Formula  Functional  Singlet TS entropy relative to isolated reactants (T = 298 K, p = 1 bar) [J/(mol K)]  ZPE contribution to ΔH‡ relative to the separated reactants on the singlet surface [kJ mol⁻¹]
vapor-phase conversion of CrO<sub>2</sub>Cl<sub>2</sub> and AlH<sub>3</sub> into CrH(O)<sub>2</sub>Cl and AlH<sub>2</sub>Cl by exchange of ligands  ωB97X-D3(BJ)  -136.6  6.4